DFT results

At the r2SCAN level, monoclinic Bi2MgAlO6 [P21/c, no. 14] shows a formation energy per atom of -2.00 eV/atom. At the r2SCAN level, triclinic NH4Zn4(NH3)(PO4)3 [P-1, no. 2] shows a B/G of 1.83, a v_l of 4.44 km s⁻¹, a transverse wave speed c_T of 2.50 km s⁻¹, a Debye-averaged speed of sound of 2.78 km s⁻¹, a T_D of 371 K and a glass limit of κ_lat of 1.1 W/(m·K). At the r2SCAN level, orthorhombic Ba3Pd9Sn2 [Immm, no. 71] shows an average volume of barium atoms by Bader partitioning of 27.3 Å^3, an average volume of palladium atoms by Bader partitioning of 22.0 Å^3 and an average volume of tin atoms by Bader partitioning of 22.0 Å^3. At the r2SCAN level, the 99Ru Mössbauer spectrum of cubic Ru9Zn7Sb8 [Fm-3m, no. 225] shows an average Mössbauer isomer shift (IS) referenced to ruthenium metal of -0.59 mm/s. At the r²SCAN+rVV10 shifted to the HSE06 gap level, monoclinic LaBi3Se6 [P21/m, no. 11] shows a theoretical absorption onset energy minus bandgap of 0.22 eV, an E_onset (direct absorption, α = 10/μm) of 2.32 eV, a 589 nm absorption coefficient due to k-conserving transitions of 4.4 per μm and an ideal solar cell efficiency for a 0.5 μm thick absorber with direct absorption only of 23.8 %. At the r2SCAN level, orthorhombic Zr3IrPd2 [Cmmm, no. 65] shows a wavelength of the dip in reflectivity of 400 nm and a reflectance R(λ_dip) of 37 %. According to r2SCAN, monoclinic Zr2Fe [C2/m, no. 12] has a N(E_F) of 0.77 per eV per atom. At the r²SCAN+U shifted to the HSE06 gap level, hexagonal potassium chromite [P63/mmc, no. 194] shows a real part of the refractive index at 589 nm with the electric field perpendicular to c of 2.04 and a refractive index at 589 nm for light polarized along c of 1.91. At the r2SCAN level, monoclinic Au4AlGe [C2/c, no. 15] shows a reflectivity at 450 nm of 69 %, a reflectivity at 550 nm of 71 %, a reflectivity at 633 nm of 74 % and a reflectivity at 650 nm of 74 %. According to r²SCAN+rVV10, monoclinic C14H10O6U [C2/m, no. 12] has a formation energy per atom of -0.61 eV/atom. At the r2SCAN level, ScPd2AgGa2 [P-3m1] shows a N(E_F) of 0.42 per eV per atom. At the r2SCAN level, monoclinic Sr3Pt3Ge [C2/m, no. 12] shows an orbital-resolved DOS at E_F for Sr 4d (eV⁻¹ per Sr atom) of 0.28, an orbital-resolved DOS at E_F for Pt 5d (eV⁻¹ per Pt atom) of 0.20, an orbital-resolved DOS at E_F for Ge 4s (eV⁻¹ per Ge atom) of 0.054 and an orbital-resolved DOS at E_F for Ge 4p (eV⁻¹ per Ge atom) of 0.54. According to r²SCAN+rVV10, monoclinic CsTl2IF2 [P21/m, no. 11] has an I 5p PDOS per atom integrated over occupied states of 5.4, a centroid of the occupied I 5p PDOS (E_VBM = 0) of -0.87 eV, a F 2p PDOS per atom integrated over occupied states of 5.7 and a centroid of the occupied F 2p PDOS (E_VBM = 0) of -2.87 eV. According to r²SCAN+rVV10 shifted to the HSE06 gap, monoclinic BaSb2S4 [P21/c, no. 14] has a theoretical absorption onset energy minus bandgap of 0.15 eV, an E_onset (direct absorption, α = 10/μm) of 2.71 eV, a 589 nm absorption coefficient due to k-conserving transitions of 0.00 per μm and an ideal solar cell efficiency for a 0.5 μm thick absorber with direct absorption only of 14.7 %. According to r²SCAN+rVV10, trigonal In2As [P-3m1, no. 164] has an orbital-resolved DOS at E_F for In 5s (eV⁻¹ per In atom) of 0.11, an orbital-resolved DOS at E_F for In 5p (eV⁻¹ per In atom) of 0.17, an orbital-resolved DOS at E_F for As 4s (eV⁻¹ per As atom) of 0.030 and an orbital-resolved DOS at E_F for As 4p (eV⁻¹ per As atom) of 0.27. At the r2SCAN level, Sr2RuZn6 [P-3m1] shows an interband contribution to ε_2 at 0.5 eV of 89, an interband contribution to ε_2 at 0.75 eV of 66, an interband contribution to ε_2 at 1 eV of 34, an interband contribution to ε_2 at 1.25 eV of 28, an interband contribution to ε_2 at 1.5 eV of 26 and an interband contribution to ε_2 at 2 eV of 19.